crystal  case  functional  remark  electronic part (gas phase) of the Gibbs activation barrier at 25 °C [kJ/mol]  solvation part of ΔG_act (continuum model, T = 25 °C) [kJ/mol]  zero-point energy contribution to the Gibbs free energy of activation at 25 °C [kJ/mol]  thermal enthalpy part of the Gibbs energy barrier at 25 °C [kJ/mol]  activation entropy term −TΔS‡ at 25 °C [kJ/mol]
aqueous oxidation of the Si-Ge bond of Si(OH)2-Ge on an edge of a ten-atom cage cut from silicon and capped with H, as on a (100) face, with Si elsewhere (a cluster model of SiGe) by peracetic acid  3 further explicit waters, etchant at 1 mol/L, multistep oxidation  ωB97M-V/SMD//B3LYP-D4  this method missed its lab check; ωB97M-V's barriers for Ge and SiGe are far above those from measured etch rates  -14.0  11.9  8.9  -4.7  68.6
Si-O hydrolysis step in acidic wet etching of low-k OSG (modeled by the Si(CH3)(OH)2-OSiH3 cluster) with aqueous H3O⁺  no further explicit waters, etchant at 1 mol/L, associative path  ωB97M-V/SMD//B3LYP-D4  this method missed its lab check; with so few waters the barrier may be far off  15.3  54.5  -2.1  0.4  1.5
oxidative attack of peracetic acid on the Si–Sn bond of SiH3–SnH3 (a cluster mimicking SiGeSn) in aqueous medium  3 further explicit waters, etchant at 1 mol/L, multistep oxidation  ωB97M-V/SMD//B3LYP-D4  this method missed its lab check  107.7  -53.4  0.0  1.2  46.3
oxidation of the Si-H bond of Si(SiH3)2(OH)-H by H2O2 in HF-containing aqueous solution, Si(SiH3)2(OH)-H modelling Si  3 further explicit waters, etchant at 1 mol/L, its parts already together, multistep oxidation  ωB97M-V/SMD//B3LYP-D4  this method missed its lab check  100.7  -29.7  -7.2  -0.2  51.7
aqueous Ta-O scission with HF2⁻ as the etching species (TaO(OH)2-OTaO(OH)2 cluster for Ta2O5)  1 further explicit water, etchant at 1 mol/L, a path on which the metal first binds the new group  ωB97M-V/SMD//B3LYP-D4  this method missed its lab check; the metal has fewer neighbors than in many solids, so may react far more easily than its film; the metal may hold too few waters; with so few waters the barrier may be far off; ωB97M-V's barriers on metals are below measured ones; forms with a further bridge, which can be much lower, were left out  83.9  -24.9  1.1  -1.8  2.4
Si-N bond-breaking reaction in wet etching of silicon nitride (modeled as a Si(NH2)F2-NHSiH3 cluster) by aqueous OH⁻ with N(CH3)4⁺  3 further explicit waters, etchant at 1 mol/L, its parts already together, associative path  ωB97M-V/SMD//B3LYP-D4  this method missed its lab check; ωB97M-V's Si-N barriers are far below those from measured etch rates  167.0  -100.5  -9.0  -3.3  6.8
Si–O bond cleavage in the borosilicate glass cluster model Si(OH)3–OB(OH)3⁻ by aqueous H2F3⁻  3 further explicit waters, etchant at 1 mol/L, associative path  ωB97M-V/SMD//B3LYP-D4  this method missed its lab check; continuum solvation is poor at so high a charge  8.5  25.3  4.1  -2.6  7.3
Si–O bond cleavage in the gallium silicate cluster model SiF3–OGa(OH)2(H2O) by F⁻ in aqueous solution  3 further explicit waters, etchant at 1 mol/L, associative path  ωB97M-V/SMD//B3LYP-D4  this method missed its lab check; the metal has fewer neighbors than in many solids, so may react far more easily than its film; the metal may hold too few waters; forms with a further bridge, which can be much lower, were left out  -5.8  46.3  -4.6  0.7  -4.8